Simulation summary

| formula | system | functional | calculated smallest valence-to-conduction band gap at the same k-point [eV] |
|---|---|---|---|
| ZrSSe | sheet, +1.5% biaxial strain in its plane | WC | 1.230 |